Compound; Symmetry; Theory; Remark; Result
LuAlBr4Cl2; C2, #5; rVV10; doubtful; reciprocal of the direction-averaged inverse hole effective mass 1.518 m0
SnGe2SiSe8; P-4; PBEsol+D3(BJ); doubtful; reciprocal of the direction-averaged inverse hole effective mass 0.439 m0
Cu3Al2GaS6; C2/m, #12; r2SCAN; doubtful; reciprocal of the direction-averaged inverse hole effective mass 0.702 m0
Ga2Al2N3P; Cmm2, #35; MS0; doubtful; reciprocal of the direction-averaged inverse hole effective mass 0.556 m0
MgHgZn2Te4; R3m, #160; LDA; -; reciprocal of the direction-averaged inverse hole effective mass 0.174 m0
RaMg2SeS2; Immm, #71; TASK; -; reciprocal of the direction-averaged inverse hole effective mass 0.538 m0
Rb4Au4Se2TeS; Imm2, #44; LDA; -; reciprocal of the direction-averaged inverse hole effective mass 0.656 m0
Au2SrSnCl6; R-3, #148; PBEsol; -; "reciprocal of the direction-averaged inverse hole effective mass 2.188 m0; highest zone-center phonon frequency of the computed cell 250.5 cm^-1"